Simulation summary

ZrTi3O8 in Cm; DFT (r2SCAN); ΔE_mix vs. C2/m TiO2 and C2/m ZrO2: 16.33 meV per atom